* amorphous In-Ga-Zn-O (In:Ga:Zn = 1:3:6), O atom (bonded to 1 In and 2 Ga; 3.08 Å from the defect) at an O vacancy (charge +2; the missing O was bonded to 2 Ga and 1 Zn; nearest metals Ga at 1.8 Å, Zn at 1.9 Å, Ga at 2.7 Å, In at 3.1 Å and Zn at 3.1 Å): DFT (r2SCAN) (remark: not checked against measurements; a learned potential made the glass; without the cell's charged background, about 0.2 eV higher per unit of positive charge; with the core hole its sign may differ) O 1s XPS binding energy shift (initial-state approximation) referenced to the mean of all O sites in the defect-free film -0.16 eV, initial-state chemical shift of the O 1s XPS binding energy from the same atom's defect-free value -0.38 eV
* amorphous oxide of Ga and Zn in the atomic ratio 1:1, O atom (bonded to 1 Ga and 3 Zn; 3.98 Å from the defect) at interstitial H (charge -1; as a hydroxyl; nearest metals Ga at 2.5 Å, Ga at 2.6 Å, Zn at 2.6 Å, Zn at 2.9 Å and Zn at 3.4 Å): DFT (r2SCAN) (remark: not checked against measurements; a learned potential made the glass; metals trap two of the electrons; includes a lasting rearrangement of the glass; without the cell's charged background, about 0.2 eV higher per unit of positive charge; with the core hole its sign may differ) O 1s XPS binding energy shift (initial-state approximation) referenced to the mean of all O sites in the defect-free film 0.19 eV, initial-state chemical shift of the O 1s XPS binding energy from the same atom's defect-free value 0.12 eV
* amorphous In-Ga-Zn oxide (In:Ga:Zn = 2:1:2), O atom (neighbours Zn at 2.01 Å (which has 5 O), In at 2.20 Å (6 O), In at 2.21 Å (6 O), In at 2.22 Å (4 O); 2.66 Å from the defect) at an O vacancy holding two H (charge 0; as two H on metals; the missing O was bonded to 3 In and 1 Zn; nearest metals In at 2.0 Å, Zn at 2.1 Å, In at 2.2 Å, In at 2.3 Å and Zn at 3.6 Å): DFT (r2SCAN) (remark: not checked against measurements; a learned potential made the glass; with the core hole its sign may differ) O 1s XPS binding energy shift (initial-state approximation) referenced to the mean of all O sites in the defect-free film -0.21 eV, initial-state chemical shift of the O 1s XPS binding energy from the same atom's defect-free value -0.30 eV
* amorphous oxide of In and Zn in the atomic ratio 1:1, O atom (bonded to 2 In and 2 Zn; 2.91 Å from the defect) at an O vacancy holding one H (charge +1; as H on metal; the missing O was bonded to 3 In and 1 Zn; nearest metals Zn at 1.8 Å, In at 2.2 Å, In at 2.3 Å, In at 2.8 Å and In at 2.9 Å): DFT (r2SCAN) (remark: not checked against measurements; a learned potential made the glass; without the cell's charged background, about 0.2 eV higher per unit of positive charge; with the core hole its sign may differ) O 1s XPS binding energy shift (initial-state approximation) referenced to the mean of all O sites in the defect-free film 0.16 eV, initial-state chemical shift of the O 1s XPS binding energy from the same atom's defect-free value 0.08 eV
* In2O3 (amorphous), O atom (bonded to 3 In; 3.24 Å from the defect) at an O vacancy (charge +2; the missing O was bonded to 4 In; nearest metals In at 2.5 Å, In at 2.5 Å, In at 2.5 Å, In at 2.7 Å and In at 3.5 Å): DFT (r2SCAN) (remark: not checked against measurements; a learned potential made the glass; without the cell's charged background, about 0.2 eV higher per unit of positive charge; with the core hole its sign may differ) O 1s XPS binding energy shift (initial-state approximation) referenced to the mean of all O sites in the defect-free film -0.27 eV, initial-state chemical shift of the O 1s XPS binding energy from the same atom's defect-free value 0.33 eV
* amorphous oxide of In and Ga in the atomic ratio 1:5, O atom (bonded to 3 Ga; 3.63 Å from the defect) at an O vacancy holding one H (charge -1; as H on metal; the missing O was bonded to 1 In and 2 Ga; nearest metals Ga at 1.8 Å, In at 2.1 Å, Ga at 2.1 Å, Ga at 3.4 Å and Ga at 3.6 Å): DFT (r2SCAN) (remark: not checked against measurements; a learned potential made the glass; metals trap two of the electrons, and in HSE06 such forms are almost never as stable as charge +1; without the cell's charged background, about 0.2 eV higher per unit of positive charge; with the core hole its sign may differ) O 1s XPS binding energy shift (initial-state approximation) referenced to the mean of all O sites in the defect-free film 0.34 eV, initial-state chemical shift of the O 1s XPS binding energy from the same atom's defect-free value 0.07 eV
* amorphous oxide of In and Zn in the atomic ratio 1:2, O atom (bonded to 2 In and 2 Zn; 2.92 Å from the defect) at an O vacancy holding one H (charge +1; as H on metal; the missing O was bonded to 1 In and 3 Zn; nearest metals Zn at 1.7 Å, Zn at 2.0 Å, Zn at 2.3 Å, In at 2.8 Å and In at 3.1 Å): DFT (r2SCAN) (remark: not checked against measurements; a learned potential made the glass; includes a lasting rearrangement of the glass; without the cell's charged background, about 0.2 eV higher per unit of positive charge; with the core hole its sign may differ) O 1s XPS binding energy shift (initial-state approximation) referenced to the mean of all O sites in the defect-free film 0.13 eV, initial-state chemical shift of the O 1s XPS binding energy from the same atom's defect-free value -0.04 eV
* amorphous In-Ga-Zn-O (In:Ga:Zn = 1:4:1), O atom (bonded to 1 In and 2 Ga; 3.85 Å from the defect) at interstitial H (charge -1; as a hydroxyl; nearest metals Zn at 2.3 Å, Ga at 2.3 Å, In at 2.5 Å, Ga at 2.8 Å and Ga at 3.0 Å): DFT (r2SCAN) (remark: not checked against measurements; a learned potential made the glass; metals trap two of the electrons, and in HSE06 such forms are almost never as stable as charge +1; without the cell's charged background, about 0.2 eV higher per unit of positive charge; with the core hole its sign may differ) O 1s XPS binding energy shift (initial-state approximation) referenced to the mean of all O sites in the defect-free film 0.01 eV, initial-state chemical shift of the O 1s XPS binding energy from the same atom's defect-free value -0.02 eV
* amorphous oxide of Ga and Zn in the atomic ratio 2:1, O atom (bonded to 2 Ga and 2 Zn; to 1 Ga and 2 Zn without the defect; 3.29 Å from the defect) at an O vacancy holding one H (charge -1; as H on metal; the missing O was bonded to 3 Ga; nearest metals Ga at 1.2 Å, Ga at 1.8 Å, Ga at 2.8 Å, Ga at 2.9 Å and Zn at 3.5 Å): DFT (r2SCAN) (remark: not checked against measurements; a learned potential made the glass; metals trap two of the electrons; without the cell's charged background, about 0.2 eV higher per unit of positive charge; with the core hole its sign may differ) O 1s XPS binding energy shift (initial-state approximation) referenced to the mean of all O sites in the defect-free film -0.06 eV, initial-state chemical shift of the O 1s XPS binding energy from the same atom's defect-free value 0.20 eV
* amorphous In-Ga-Zn-O (In:Ga:Zn = 3:1:1), O atom (bonded to 1 In, 1 Ga and 1 Zn; 3.59 Å from the defect) at an O vacancy with one H 2.7 Å away (charge -1; as H on metal; the missing O was bonded to 4 In; the metals nearest to the vacant site are In at 1.9 Å, In at 2.3 Å, In at 2.6 Å, In at 2.7 Å and In at 2.8 Å): DFT (r2SCAN) (remark: not checked against measurements; a learned potential made the glass; it may ionize in a larger cell; metals trap two of the electrons, and in HSE06 such forms are almost never as stable as charge +1; without the cell's charged background, about 0.2 eV higher per unit of positive charge; with the core hole its sign may differ) O 1s XPS binding energy shift (initial-state approximation) referenced to the mean of all O sites in the defect-free film -0.21 eV, initial-state chemical shift of the O 1s XPS binding energy from the same atom's defect-free value -0.38 eV
* amorphous In-Ga-Zn-O (In:Ga:Zn = 4:1:1), O atom (bonded to 2 In, 1 Ga and 1 Zn; 2.73 Å from the defect) at interstitial H (charge +1; as a hydroxyl; nearest metals Zn at 2.3 Å, Ga at 2.5 Å, In at 2.6 Å, In at 3.4 Å and In at 3.4 Å): DFT (r2SCAN) (remark: not checked against measurements; a learned potential made the glass; includes a lasting rearrangement of the glass; without the cell's charged background, about 0.2 eV higher per unit of positive charge; with the core hole its sign may differ) O 1s XPS binding energy shift (initial-state approximation) referenced to the mean of all O sites in the defect-free film 0.05 eV, initial-state chemical shift of the O 1s XPS binding energy from the same atom's defect-free value -0.10 eV
* amorphous oxide of In and Ga in the atomic ratio 3:1, O atom (bonded to 4 In; 2.82 Å from the defect) at an O vacancy holding two H (charge +2; as one H on metal and a hydroxyl; the missing O was bonded to 4 In; nearest metals In at 2.2 Å, In at 2.2 Å, In at 2.2 Å, In at 2.7 Å and In at 3.8 Å): DFT (r2SCAN) (remark: not checked against measurements; a learned potential made the glass; without the cell's charged background, about 0.2 eV higher per unit of positive charge; with the core hole its sign may differ) O 1s XPS binding energy shift (initial-state approximation) referenced to the mean of all O sites in the defect-free film 0.46 eV, initial-state chemical shift of the O 1s XPS binding energy from the same atom's defect-free value 0.33 eV
* amorphous In-Ga-Zn-O (In:Ga:Zn = 2:3:1), O atom (of a hydroxyl; neighbours Zn at 2.01 Å (which has 5 O), Ga at 2.16 Å (5 O), In at 2.31 Å (5 O); H at 0.967 Å; 0.97 Å from the defect) at interstitial H (charge -1; as a hydroxyl; nearest metals Zn at 2.4 Å, In at 2.5 Å, In at 2.5 Å, Ga at 2.7 Å and Ga at 2.7 Å): DFT (r2SCAN) (remark: not checked against measurements; a learned potential made the glass; metals trap two of the electrons, and in HSE06 such forms are almost never as stable as charge +1; without the cell's charged background, about 0.2 eV higher per unit of positive charge; with the core hole its sign may differ) O 1s XPS binding energy shift (initial-state approximation) referenced to the mean of all O sites in the defect-free film 0.75 eV, initial-state chemical shift of the O 1s XPS binding energy from the same atom's defect-free value 0.71 eV
* amorphous InGaZnO4, O atom (bonded to 1 In, 1 Ga and 1 Zn; 3.33 Å from the defect) at an O vacancy with one H 2.7 Å away (charge -1; as H on metal; the missing O was bonded to 1 In and 2 Zn; the metals nearest to the vacant site are Zn at 1.2 Å, Zn at 1.8 Å, In at 2.3 Å, Ga at 2.9 Å and Ga at 2.9 Å): DFT (r2SCAN) (remark: not checked against measurements; a learned potential made the glass; metals trap two of the electrons, and in HSE06 such forms are almost never as stable as charge +1; without the cell's charged background, about 0.2 eV higher per unit of positive charge; with the core hole its sign may differ) O 1s XPS binding energy shift (initial-state approximation) referenced to the mean of all O sites in the defect-free film 0.13 eV, initial-state chemical shift of the O 1s XPS binding energy from the same atom's defect-free value 0.10 eV
* amorphous oxide of Ga and Zn in the atomic ratio 5:1, O atom (bonded to 2 Ga and 1 Zn; 2.89 Å from the defect) at an O vacancy with one H 2.8 Å away (charge -1; as H on metal; the missing O was bonded to 3 Ga; the metals nearest to the vacant site are Ga at 1.5 Å, Ga at 1.6 Å, Ga at 2.3 Å, Ga at 2.9 Å and Ga at 3.1 Å): DFT (r2SCAN) (remark: not checked against measurements; a learned potential made the glass; metals trap two of the electrons; without the cell's charged background, about 0.2 eV higher per unit of positive charge; with the core hole its sign may differ) O 1s XPS binding energy shift (initial-state approximation) referenced to the mean of all O sites in the defect-free film -0.50 eV, initial-state chemical shift of the O 1s XPS binding energy from the same atom's defect-free value -0.07 eV
* Ga2O3 (amorphous), O atom (bonded to 3 Ga; 3.14 Å from the defect) at interstitial H (charge -1; as a hydroxyl; nearest metals Ga at 2.4 Å, Ga at 2.4 Å, Ga at 2.5 Å, Ga at 3.0 Å and Ga at 3.2 Å): DFT (r2SCAN) (remark: not checked against measurements; a learned potential made the glass; metals trap two of the electrons; without the cell's charged background, about 0.2 eV higher per unit of positive charge; with the core hole its sign may differ) O 1s XPS binding energy shift (initial-state approximation) referenced to the mean of all O sites in the defect-free film -0.04 eV, initial-state chemical shift of the O 1s XPS binding energy from the same atom's defect-free value 0.04 eV